First-principles data

GFN1-xTB (tight binding) predicts that ordered Ni<sub>2</sub>Ge<sub>0.25</sub>Si<sub>0.75</sub> [No. 44] (at 4 GPa) has a volume of 11.9 Å^3/atom.
GGA-PBEsol gives Ti<sub>2</sub>SrEuO<sub>6</sub> [No. 121] (-1% biaxial strain in the (100) plane) a magnetic moment per atom of 0.68 μB/atom.